Simulation summary

## OH-terminated α-cristobalite SiO2(101) bearing 4.9 single Si–OH groups per square nanometer, surface O atom (bonded to H and Si, and to Ga of the adsorbate; 0.1 Å above the adsorbate-free surface's top heavy atom) beside intact adsorbed Ga(tBu)3, coverage 0.61 per nm²
r2SCAN+rVV10 results
bond length O-H: 0.97 Å
bond length O-Si: 1.64 Å
bond length O-Ga (to the adsorbate): 2.25 Å

## interstitial H in amorphous In-Ga-Zn-O with an In:Ga:Zn atomic ratio of 2:1:3, 162-atom sample no. 7
HISS + transition-state theory with r2SCAN prefactors results
remark: a learned potential made the glass; the activation energy is too high, to judge by measurements
log10 of the defect's diffusivity in cm²/s (at 100 °C, Fermi level at the conduction band minimum, with trapping at charge -1): -19.9
log10 of the defect's diffusivity in cm²/s (at 200 °C, Fermi level at the conduction band minimum, with trapping at charge -1): -16.0
log10 of the defect's diffusivity in cm²/s (at 300 °C, Fermi level at the conduction band minimum, with trapping at charge -1): -13.4
log10 of the defect's diffusivity in cm²/s (at 400 °C, Fermi level at the conduction band minimum, with trapping at charge -1): -11.6

## hydroxylated monoclinic HfO2(-111), with 2.3 terminal OH and 2.3 bridging OH per nm², band of the O-H stretch of OH bonded to Hf (one mode per cell) at the reacting site before the step O-H* + O-MoO2Cl* → (O)2MoO2* + HCl (earlier: MoO2Cl2 binds at O-H and loses Cl as HCl), 1.3 nm² cell
rev-vdW-DF2 results
remark: not checked against measurements; other bonds also changed, which the equation doesn't show
infrared intensity (per cell, field normal to the surface): 9.9 km/mol

## clean Ir(111), band of the antisymmetric Si-C stretch of CH3 bonded to Si (mixed with the rock of CH3 bonded to Si; one mode per cell) at the reacting site after the step SiMe3* → SiMe2* + Me* (earlier: SiMe3(NMe2) dissociates at its bond to NMe2), 1.0 nm² cell
r2SCAN+rVV10 results
remark: not checked against measurements; the product may have lower forms
infrared intensity (per cell, field normal to the surface): 0.2 km/mol

## unsupported 6-cation-layer slab model of the rutile (P42/mnm) TiO2 (110) surface, 2×1 cell, bare, doped with 2 N for O and 1 O vacancy per 38 Å² cell, dopants in the second cation layer
r2SCAN+rVV10 results
remark: not checked against measurements
mean change on doping in the bond vectors of cation layer 1 (counted from the face near the dopants): 0.32 Å
mean change on doping in the bond vectors of cation layer 2 (counted from the face near the dopants): 0.32 Å
mean change on doping in the bond vectors of cation layer 3 (counted from the face near the dopants): 0.05 Å
mean change on doping in the bond vectors of cation layer 4 (counted from the face near the dopants): 0.02 Å
mean change on doping in the bond vectors of cation layer 5 (counted from the face near the dopants): 0.01 Å
mean change on doping in the bond vectors of cation layer 6 (counted from the face near the dopants): 0.01 Å

## first intermediate of F⁻ attack on the Si-Ge bond of the SiGe cluster model Si(OH)F2-GeH3 in aqueous solution, 3 further explicit waters, etchant at 1 mol/L, associative path; at this point: adduct
B3LYP-D4/C-PCM results
Si-Ge distance (bond to the leaving group): 2.393 Å

## Co(iPr-amd)2 adsorbed on Co/Si-terminated CoSi(100) precovered with 10.2 H per nm², 1.56 nm² cell, iPr-amd: N,N'-diisopropylacetamidinate
rev-vdW-DF2 results
remark: close to its periodic image, so may depend on the cell's size
longest Co-N bond length within the adsorbate: 2.11 Å

## CH3OH* → CH2OH* + H* on Si/Ti-terminated Ti5Si3(0001)
rev-vdW-DF2 results
remark: this method missed its lab check; the program warned about an electronic state
activation barrier from the adsorbed reactant: 0.66 eV
energy of the transition state relative to the gas-phase reactant: -0.41 eV

## distorted, bare (100) slab of cubic TaN, C atom (bonded to 2 H and 2 C; 2.7 Å above the adsorbate-free surface's top heavy atom) of intact adsorbed Ru(EtCp)2, coverage 0.65 per nm²
PBEsol ΔSCF on r2SCAN+rVV10 geometries results
remark: not checked against measurements; the thin slab distorts; the surface is metastable, as it has a lower form; a lower magnetic state wasn't used; partly dissociated, with a bond stretched by over 18%; the slab is probably too thin, so it may be 0.4 eV off; a bond of the surface opens
core-level C 1s binding-energy shift (relative to C bonded to 2 H and 2 C in gaseous Ru(EtCp)2, after adding the adsorbate-free surface's work function): -1.51 eV

## wurtzite gallium nitride, Rh substitutional on Ga, charge +1, spin 1/2, about C1 symmetry, nucleus: Rh with 4 N at 1.95 to 2.00 Å, part of the defect and with the most spin
r2SCAN on HSE06 geometries results
net spin on the atom (in its Voronoi cell): 0.552 electrons

## HZO (HfZrO4) (space group Pc), complex formed by an Al substitutional on Zr and an Al substitutional on Zr, polar orthorhombic phase, Hf and Zr in alternate (001) planes, charge -1, spin 1/2, about C1 symmetry, nucleus: O with 1 Al at 1.87 Å and 1 Hf at 2.21 Å, with the most spin
HSE06 results
remark: this charge is never the stable one
principal ¹⁷O hyperfine value (smallest in size): 67.0 MHz
principal ¹⁷O hyperfine value (middle in size): 67.5 MHz
principal ¹⁷O hyperfine value (largest in size): -281 MHz
core-polarization part of the isotropic ¹⁷O hyperfine coupling: 99.4 MHz

## the transition state of the gas-phase protolysis Mo(CH2CHCH2)Cp(CO)2 + CH3CH(CH3)OH → Mo(CH3CH(CH3)O)Cp(CO)2 + CH3CHCH2, singlet path
ωB97X-D3(BJ) results
magnitude of the imaginary frequency: 1290 cm-1
total Hirshfeld charge on the first reactant's atoms: 0.04 e

## aqueous-phase scission of the yttrium–oxygen bond in Y(OH)2(H2O)-OY(OH)2(H2O) (a molecular model for Y2O3) by the HF2⁻ ion, 3 further explicit waters, etchant at 1 mol/L, a path on which the metal first binds the new group
ωB97M-V/SMD//B3LYP-D4 results
remark: this method missed its lab check; the metal has fewer neighbors than in many solids, so may react far more easily than its film; the metal may hold too few waters; ωB97M-V's barriers on metals are below measured ones; forms with a further bridge, which can be much lower, were left out
Gibbs energy barrier at 25 °C (largest rise from the reactants or any minimum reached first): 40.1 kJ/mol
log10 of the Eyring rate per bond in s⁻¹ (25 °C, 1 mol/L of etchant): 5.8

## carbon diffusion along the CSL heterointerface of Ru(0001) and N-terminated TiN(111), matched at 16:13 surface cells, rotated by 13.9°, TiN strained by 0.3% and 0.3%
RPBE results
remark: the same calculation in r2SCAN missed its lab check; an idealized interface
activation energy including any defect formation (along [2-1-10]): 1.24 eV
activation energy including any defect formation (along [01-10]): 1.24 eV
activation energy in the easiest direction minus the bulk's: -0.16 eV
activation energy in the easiest direction minus the bulk's, plus the segregation energy: -0.44 eV

## gas-phase protolysis Ru(C2H5)Cp(CO)2 + PH3 → Ru(PH2)Cp(CO)2 + C2H6
r2SCAN-D4//ωB97X-D3(BJ) results
remark: the same calculation in ωB97M-V missed its lab check on transition metals' reaction enthalpies
reaction enthalpy at 298 K: -91.9 kJ/mol

## In_3 adsorbed on 4H-SiC(0001) precovered with 1 ML of H (one atop each topmost Si), unreacted with the surface
PBEsol results
remark: the same calculation in r2SCAN+rVV10 missed its lab check
energy of the heaped or upright form less the flat-lying form: -0.03 eV